compound & space group & case & method & computed band gap [eV] \\
\hline
HfHgInZr & I4/mmm & under an applied pressure of 15 GPa & r2SCAN+SOC & 0.0 \\
TaNb2TiN4 & P3m1 & on the lattice of TaNb2VN4 & N12 & 0.0 \\